Computed values

formula; symmetry; system; measured; method; remark; result
B3S4I; P3121; -; -; DFT (r2SCAN); -; net spin moment 0.00 μ_B/atom
HfO2; R-3; -; HfO2 (monoclinic, P21/c): formation enthalpy = -1144.7 kJ/mol (298 K); SCAN; -; formation energy per atom -3.63 eV per atom
K2Pd3S4; Fmmm; -; -; DFT (r2SCAN); -; atomic volume 23.6 Å^3/atom
NbW2Au; P4/nmm; -; -; DFT (r2SCAN); -; net spin moment 0.00 μ_B/atom
Ba3Ta4O12; I4/mmm; -; -; DFT (r2SCAN); -; bulk modulus 205 GPa
CoTe3; Pnnm; -; -; DFT (r2SCAN); -; net spin moment 0.00 μ_B/atom
Tl2Zn3F8; C2/m; -; -; DFT (r2SCAN); -; "shear modulus of elasticity 11 GPa; Young's modulus (Y) 31 GPa"
CsAcO2(0001) surface; R-3m; -; -; r2SCAN+rVV10; -; VBM depth below vacuum 2.06 eV
SrLa5Al8Th2O24(112) surface; P-4m2; -; -; DFT (r2SCAN); -; specific surface energy 1.56 J m⁻²
Sc2C; Fd-3m; dilute O solute; -; DFT (r2SCAN); -; "E_sol(O_C) -6.88 eV; enthalpy of solution of O substituting for C at the solubility limit -0.02 eV; change in supercell volume on replacing one carbon atom with oxygen -7.0 Å3"
Nd3CuSiS7; P63; -; -; DFT (r2SCAN); -; "shear modulus of elasticity 38 GPa; Young's modulus (Y) 97 GPa"
Zn8Ti12N9(0001) surface; P-3; -; -; DFT (r2SCAN); on (0001), next to Zn; "energy barrier for dissociating gaseous H2 on the surface (r²SCAN) 1.44 eV; r²SCAN transition state energy for dissociative chemisorption of H2 1.44 eV; dissociative chemisorption energy of H2 with fragments on neighbouring sites at the r²SCAN level 0.29 eV"